r2SCAN, of the electrons alone, at long wavelengths gives Li2BeF4 (#63) a birefringence of 0.010 and a refractive index of 1.273. Experiment gives Li2BeF4 (rhombohedral, R-3) a size of the birefringence of 0.006 and a refractive index of 1.3.

r2SCAN gives CdIn2Se4 (I-42m) a mean electron mass of 0.16 electron masses. Experimentally, CdIn2Se4 (phase not stated) has an electron mass of 0.15 m_e (approximate, nearly independent of composition across the CdIn2Se4-CdIn2Te4 alloys, thermoelectric power).